Computed values

## monoclinic ZrO2 in P21/c, Si on Zr's site next to Sr on Zr's site, charge -1, spin 1/2, about C1 symmetry, nucleus: O with 1 Si at 1.69 Å, 1 Zr at 2.18 Å and 1 Sr at 2.56 Å, 2.11 Å from the atom with the most spin
r²SCAN on HSE06 geometries results
remark: this charge is never the stable one; in a test radical the isotropic part was over 25% off the all-electron value
Fermi contact hyperfine coupling a_iso of ¹⁷O: -95.0 MHz
¹⁷O anisotropic hfi parameter (A∥ − a)/2: -51.1 MHz

## ordered Hf0.5Zr0.5O2 in Pc, F_O-Si_Hf complex, polar orthorhombic phase, Hf and Zr in alternate (001) planes, charge 0, spin 1/2, on the O site with 2 Hf and 1 Zr at a mean 2.11 Å, about C1 symmetry, nucleus: O with 1 Si at 1.68 Å, 1 Hf at 2.17 Å and 1 Zr at 2.37 Å, 1.68 Å from the atom with the most spin
PBEsol on HSE06 geometries results
remark: this charge is never the stable one
Fermi contact hyperfine coupling a_iso of ¹⁷O: -74.3 MHz
¹⁷O anisotropic hfi parameter (A∥ − a)/2: -10.3 MHz
¹⁷O quadrupolar coupling constant CQ: -3.55 MHz
Voronoi atomic spin population ρ: 0.069 electrons

## monoclinic HfO2 in P21/c, S on O's site next to Ti on Hf's site, charge -1, spin 1/2, on the O site with 3 Hf at a mean 2.08 Å, about C1 symmetry, nucleus: O with 3 Hf at 2.04 to 2.12 Å, 2.97 Å from the atom with the most spin
PBEsol on HSE06 geometries results
Fermi contact hyperfine coupling a_iso of ¹⁷O: -8.95 MHz
¹⁷O anisotropic hfi parameter (A∥ − a)/2: -1.60 MHz
¹⁷O quadrupolar coupling constant CQ: 2.29 MHz
Voronoi atomic spin population ρ: 0.015 electrons

## hafnon (HfSiO4), P_Si-Si_Hf complex, charge 0, spin 1/2, about C1 symmetry, nucleus: O with 1 Si at 1.59 Å and 1 Hf at 2.07 Å, 2.33 Å from the atom with the most spin
PBEsol on HSE06 geometries results
Fermi contact hyperfine coupling a_iso of ¹⁷O: -18.5 MHz
¹⁷O anisotropic hfi parameter (A∥ − a)/2: -4.56 MHz
¹⁷O quadrupolar coupling constant CQ: -2.52 MHz
Voronoi atomic spin population ρ: 0.034 electrons